First-principles data

When KYTe2O6 in Pnma is calculated with r2SCAN shifted to the HSE06 gap, the refractive index along the a axis at 589 nm is 1.85, the refractive index n along [010] at λ = 589 nm is 1.96 and the index of refraction for c-polarized light (589 nm) is 1.90.